DFT results

Compound & Space group & System & Method & Remark & Isotropic HFCC of magnesium-25 [MHz] & Axial component b of the ²⁵Mg hyperfine tensor (A$_{∥}$ = A$_{iso}$ + 2b) [MHz] \\
\hline
MgO & - & $\mathrm{Ga_{Mg}}$–$\mathrm{Sc_{Mg}}$ center, charge +1, spin 1/2, about C2v symmetry, nucleus: Mg with 6 O at 2.02 to 2.15 Å, 4.38 Å from the atom with the most spin, mean of 2 alike & DD-PBE0 on HSE06 geometries & this charge is never the stable one; the isotropic part lacks core polarization & -6.47 & -0.37 \\
θ-Al$_{2}$O$_{3}$ & C2/m, monoclinic & $\mathrm{Hf_{Al}}$–$\mathrm{Mg_{Al}}$ center, charge -1, spin 1/2, on the Al site with 6 O at a mean 1.93 Å and the Al site with 6 O at a mean 1.93 Å, about C1 symmetry, nucleus: Mg with 6 O at 1.97 to 2.19 Å, part of the defect, 3.15 Å from the atom with the most spin & hybrid DFT (HSE06) & the isotropic part lacks core polarization & 0.09 & -0.08 \\
4H-SiC & - & $\mathrm{Be_{Si}}$–$\mathrm{Mg_{Si}}$ center, 4H polytype, charge 0, spin 1, on the hexagonal site of Si and the hexagonal site of Si, about C1 symmetry, nucleus: Mg with 4 C at 2.13 to 2.16 Å, part of the defect, 2.13 Å from the atom with the most spin & hybrid DFT (HSE06) & may be spin-contaminated; the isotropic part lacks core polarization & 11.6 & 0.65 \\